Computed values

Compound  Space group  Case  Functional  Result
InIr₂Mg  Fm-3m  (110) slab, slab thickness = 4.5 Å  optB88-vdW  WF 3.65 eV
Al₃Ga₂CuY₃  P-62m  (10-10) slab, slab thickness = 12.0 Å  vdW-DF2  calculated band gap E_g 0.00 eV